Calculated properties

- surface step [AlH$_{2}$(Me-amd)]_ads → [AlH$_{2}$]_ads + [Me-amd]_ads on the Ir(111) facet, Me-amd: N,N'-dimethylacetamidinate: optB88-vdW//rev-vdW-DF2 (remark: the same calculation in rev-vdW-DF2 missed its lab check; a bond is so stretched that an adsorbate may be little more than its pieces) forward activation barrier from the adsorbed reactant 0.68 eV